First-principles data

Within CHGNet 0.3.0 (machine-learned potential), trigonal Ce$_{2}$ZrO$_{6}$ (P$\bar{3}$m1) is found to have a volume per atom of 12.8 Å³ per atom.
monoclinic Ta$_{2}$Nb$_{4}$CN$_{2}$ (C2) (under uniaxial strain of +1% in the [001] direction) was studied in r2SCAN, where its volume per atom equals 13.6 Å³ per atom.